{"formula": "W4S5SeTe2", "sg": "Cm, no. 8", "case": "substitutional tantalum impurity at the tungsten site (TaW) (site 2 of 4), doped with 12.5% tantalum", "xc": "r2SCAN+D3(BJ)", "calculated maximum gap around the Fermi energy [eV]": 0.509, "calculated energy separation between the highest filled and lowest empty states [eV]": 0.000}